Simulation summary

crystal  space group  case  functional  remark  result
YSI  Pmmn, orthorhombic  -  LDA  doubtful  hole effective mass mh* harmonically averaged over directions 0.519 m_0
L12 Pd3Fe  Pm-3m, cubic  -  PBEsol+DMFT  -  largest lasting magnetic moment of any d shell in the paramagnetic regime 2.987 μ_B; largest instantaneous d-electron local moment 3.097 μ_B
Ag6Rh2Sc7Mg  I4mm, tetragonal  -  HSE06  -  average DOS within approximately ±0.4 eV of the Fermi level 0.537 states/eV per atom; excess enthalpy over a mechanical mixture of P4/mmm Sc4RhAg3 and P4/mmm Mg4RhAg3 6.660 meV/atom
Cu2KRb3P2  Pm, monoclinic  neutral P vacancy (VP) (8-fold site), supercell of 32 atoms  r2SCAN  -  total spin moment per cell 1 μ_B; maximum spin magnetic moment on a single atom 0.050 μ_B
InBaLiCl6  P312, trigonal  neutral interstitial H (H_i), pure-element reservoirs, 27-atom supercell  r²SCAN+D3(BJ)-ATM  -  formation energy 1.84 eV
ZrHfSe6  P-1, triclinic  -  LDA  doubtful: it includes the strain energy of another functional's geometry  formation energy -1.06 eV per atom
AlAu2Ag6  Immm, orthorhombic  -  AM05  -  calculated bandgap 0.00 eV
InNiY2  P4/mmm, tetragonal  -  PBEsol  -  average volume per atom 22.1 Å³/atom